TiSi2 (Cmcm), Ge on Ti's site; r2SCAN meta-GGA (remark: not checked against measurements); E_f − E_f,min for Ge sites, Ti-rich limit bounded by zero native defect formation energy 5.08 eV; E_f − E_f,min for Ge sites, Si-rich limit bounded by zero native defect formation energy 1.43 eV; ΔEf relative to the most stable Ge site (midpoint chemical potentials) 3.26 eV
nickel monoaluminide (Pm-3m), Ge-on-Al substitution; RPBE (remark: not checked against measurements); E_f − E_f,min for Ge sites, Ni-rich limit bounded by zero native defect formation energy 0.00 eV; E_f − E_f,min for Ge sites, Al-rich limit bounded by zero native defect formation energy 0.00 eV; ΔEf relative to the most stable Ge site (midpoint chemical potentials) 0.00 eV
niobium disilicide (P6222), Ge-on-Nb substitution; r2SCAN meta-GGA (remark: not checked against measurements); E_f − E_f,min for Ge sites, Nb-rich limit bounded by zero native defect formation energy 6.85 eV; E_f − E_f,min for Ge sites, Si-rich limit bounded by zero native defect formation energy 0.03 eV; ΔEf relative to the most stable Ge site (midpoint chemical potentials) 3.44 eV
zirconium disilicide (Cmcm), Ge-on-Si substitution, Si site, Wyckoff 4c, nearest neighbor Si, dNN = 2.60 Å; GGA-PBEsol (remark: not checked against measurements); E_f − E_f,min for Ge sites, Zr-rich limit bounded by zero native defect formation energy 0.00 eV; E_f − E_f,min for Ge sites, Si-rich limit bounded by zero native defect formation energy 0.07 eV; ΔEf relative to the most stable Ge site (midpoint chemical potentials) 0.00 eV
rhodium monosilicide (Pnma), Ge-on-Rh substitution; RPBE (remark: not checked against measurements); E_f − E_f,min for Ge sites, Rh-rich limit bounded by zero native defect formation energy 5.42 eV; E_f − E_f,min for Ge sites, Si-rich limit bounded by zero native defect formation energy 0.00 eV; ΔEf relative to the most stable Ge site (midpoint chemical potentials) 2.59 eV
PtSi (Pnma), Ge on Si's site; r2SCAN meta-GGA (remark: not checked against measurements; the crystal distorts easily, so it may depend on the cell); E_f − E_f,min for Ge sites, Pt-rich limit bounded by zero native defect formation energy 0.00 eV; E_f − E_f,min for Ge sites, Si-rich limit bounded by zero native defect formation energy 0.00 eV; ΔEf relative to the most stable Ge site (midpoint chemical potentials) 0.00 eV
nickel disilicide (Fm-3m), Ge-on-Ni substitution; r2SCAN meta-GGA (remark: not checked against measurements; the real crystal may never be dilute in its defects); E_f − E_f,min for Ge sites, Ni-rich limit bounded by zero native defect formation energy 2.83 eV; E_f − E_f,min for Ge sites, Si-rich limit bounded by zero native defect formation energy 0.58 eV; ΔEf relative to the most stable Ge site (midpoint chemical potentials) 1.71 eV
WSi2 (I4/mmm), Ge on W's site; r2SCAN meta-GGA (remark: not checked against measurements); E_f − E_f,min for Ge sites, W-rich limit bounded by zero native defect formation energy 9.05 eV; E_f − E_f,min for Ge sites, Si-rich limit bounded by zero native defect formation energy 0.79 eV; ΔEf relative to the most stable Ge site (midpoint chemical potentials) 4.92 eV
dinickel silicide (Pnma), Ge-on-Ni substitution, 4c nickel site, first neighbor a silicon atom 2.32 Å away; GGA-PBEsol (remark: not checked against measurements); E_f − E_f,min for Ge sites, Ni-rich limit bounded by zero native defect formation energy 3.29 eV; E_f − E_f,min for Ge sites, Si-rich limit bounded by zero native defect formation energy 0.03 eV; ΔEf relative to the most stable Ge site (midpoint chemical potentials) 1.66 eV
TiSi (Pnma), Ge on Si's site; GGA-PBEsol (remark: not checked against measurements); E_f − E_f,min for Ge sites, Ti-rich limit bounded by zero native defect formation energy 0.00 eV; E_f − E_f,min for Ge sites, Si-rich limit bounded by zero native defect formation energy 0.16 eV; ΔEf relative to the most stable Ge site (midpoint chemical potentials) 0.00 eV